DFT results

elementary step Si2H6* → SiH3SiH2* + H* on the Si termination of Mo3Si(110) at 17.7 nm⁻² F precoverage, 1.35 nm² of surface per periodic cell | harmonic transition-state theory on r2SCAN+rVV10//rev-vdW-DF2 (remark: the same calculation in rev-vdW-DF2 missed its lab check on clean surfaces' barriers; the surface itself rearranges; the layer rearranges into a higher form than its reference, and a lower one may exist; an adsorbed state may be short-lived) | log10 of the backward rate constant in site⁻¹ s⁻¹ at 300 °C and unit coverages 5.1
Si(111), with one F on each top Si atom, surface F atom (bonded to Zr of the adsorbate; 0.1 Å above the adsorbate-free surface's top heavy atom) beside reacted ZrCl4 (split into Cl3FZr (with F from the slab, on F) and Cl (on Si)), coverage 0.87 per nm² | r2SCAN+rVV10 (remark: an idealized termination; other products may be lower) | fluorine–zirconium bond distance to the adsorbate 1.95 Å
a-InZnO (In:Zn = 1:1), In atom (bonded to 6 O; 3.83 Å from the defect) at interstitial H (charge -1; as H on metal; nearest metals Zn at 1.6 Å, Zn at 1.6 Å, In at 2.9 Å, In at 2.9 Å and In at 3.2 Å) | r2SCAN (remark: not checked against measurements; a learned potential made the glass; usually not the lowest form at this charge; includes a lasting rearrangement of the glass; without the cell's charged background, about 0.2 eV higher per unit of positive charge; with the core hole its sign may differ) | initial-state In 1s core-level binding energy shift relative to the In average in the defect-free film 0.17 eV | defect-induced initial-state shift in the In 1s binding energy of the same atom 0.04 eV
amorphous In-Ga-Zn oxide (In:Ga:Zn = 4:1:1), In atom (bonded to 6 O; 3.89 Å from the defect) at an O vacancy holding one H (charge -1; as H on metal; the missing O was bonded to 4 In; nearest metals In at 1.6 Å, In at 2.0 Å, In at 2.3 Å, In at 2.7 Å and In at 3.8 Å) | r2SCAN (remark: not checked against measurements; a learned potential made the glass; it may ionize in a larger cell; metals trap two of the electrons, and in HSE06 such forms are almost never as stable as charge +1; without the cell's charged background, about 0.2 eV higher per unit of positive charge; with the core hole its sign may differ) | initial-state In 1s core-level binding energy shift relative to the In average in the defect-free film 0.51 eV | defect-induced initial-state shift in the In 1s binding energy of the same atom -0.05 eV
reaction Ni(CH2CHCH2)(Cp)* → Ni(CH2CHCH2)* + (Cp)* on Al-terminated Ni2Al3(10-11) | RPBE//rev-vdW-DF2 (remark: this method puts whole depositions too far uphill) | reaction energy at infinite separation of the adsorbed species -2.37 eV
WO(OH)2F2 + H2O → WO(OH)3F + HF (gas-phase protonolysis) | PBE0-D3(BJ)//ωB97X-D3(BJ) (remark: the same calculation in ωB97M-V missed its lab check on transition metals' reaction enthalpies) | ΔH of reaction at 298 K 26.6 kJ mol⁻¹
O/Ru(0001) at a coverage of 4.0 atoms/nm², recoil ejection of Ru from the surface, kick along the outward normal to Ru, 9 Ru-Ru and 1 Ru-O bonds to the surface, 1.13 Å below the highest atom, 0.76 nm² cell at 0 K, one trajectory at 9.804 eV recoil | r2SCAN molecular dynamics | perpendicular kinetic energy E⊥ of Ru at 127.15 fs 1.25 eV | perpendicular kinetic energy E⊥ of Ru at 163.15 fs 0.89 eV
gas-phase protolysis Pt(MeCp)(CH3)3 + CH3C(O)OH → Pt(CH3C(O)O)(MeCp)(CH3)2 + CH4 | ωB97X-D3(BJ) | reacting Pt-C bond length in reactant 1 2.05 Å | Mayer bond order of the reacting Pt-C bond in the first reactant 0.95 | first reactant's Hirshfeld charge on platinum 0.49 e | length of the reacting H–O bond in the second reactant 0.97 Å | H-O Mayer BO (reacting bond, reactant 2) 0.95
amorphous InGaZnO_x (In/Ga/Zn molar ratio 2/1/3), O atom (bonded to 2 In and 1 Ga; 2.89 Å from the defect) at interstitial H (charge -1; as H on metal; nearest metals Zn at 1.6 Å, In at 1.9 Å, Zn at 2.4 Å, Zn at 2.5 Å and Ga at 2.9 Å) | r2SCAN (remark: such values missed their lab check; a learned potential made the glass; usually not the lowest form at this charge) | ¹⁷O QCC (C_Q) 5.85 MHz | η (EFG) 0.50
Ge–O bond cleavage in Ge(OH)3-OSiH3 (a cluster model of SiGe oxide) by aqueous OH⁻, 4 additional explicit water molecules, 1 M etchant, associative mechanism | ωB97M-V/C-PCM//B3LYP-D4 (remark: this method missed its lab check; the change with temperature is unreliable) | common logarithm of the transition-state theory (TST) rate per bond per second in 1 molar etchant at 80 °C 8.7
gas-phase abstraction Ru(cod)(CO)3 + CH3 → Ru(cyclo[CH2CH2CHCHCH2CHCHCH])(CO)3 + CH4, cod: 1,5-cyclooctadiene | transition-state theory with Eckart tunneling on PW6B95-D3(BJ)//ωB97X-D3(BJ) (remark: not checked against measurements) | log10 k_HPL at 100 °C (k in cm³/molecule/s) -15.7 | log10 k_HPL at 200 °C (k in cm³/molecule/s) -15.2 | log10 k_HPL at 300 °C (k in cm³/molecule/s) -14.9 | log10 k_HPL at 400 °C (k in cm³/molecule/s) -14.6
bare α-Al2O3 (1-102) substrate, S atom (in SH; bonded to H, and to Al of the surface; accepting an H bond from O) of reacted H2S (split into SH (on Al) and H (on O)), adsorbed at an areal density of 0.82/nm² | HSE06 ΔSCF on r2SCAN+rVV10 geometries (remark: its lab check passed, but had no case like this; other products may be lower) | S 2p3/2 core-level binding energy (CLBE, from the surface's pre-adsorption vacuum level, aligned to one measured peak) 167.01 eV